Interstitial O in W11Mo5 in Pm was studied in r²SCAN, where its binding energy of an extra oxygen atom to the host lattice equals -0.17 eV, its change in cell volume induced by one extra oxygen atom equals 8.5 Å3 and its change in total magnetic moment of the cell on adding one O atom equals 0.00 μB.